Computed values

Calculations on HfInN2 (P4/nmm) with r2SCAN yield a lattice parameter a of 3.207 Å, a unit-cell parameter c of 9.475 Å, a ρ of 10.95 g cm⁻³, an average nearest-neighbor distance of 2.270 Å and an average distance from Hf to its 6 nearest neighbors of 2.301 Å.